Computed values

HSE06 gives Hf-on-In substitutional defect near the amorphous HfO₂/amorphous In₃GaZn₂O₈ heterointerface (layer: amorphous In₃GaZn₂O₈, distance from interface 2: 0.8 Å, bonded atoms: 6 O) (remark: one site in one model; shallow levels aren't counted) a stable charge across the gap of amorphous In3GaZn2O8 of 1 e.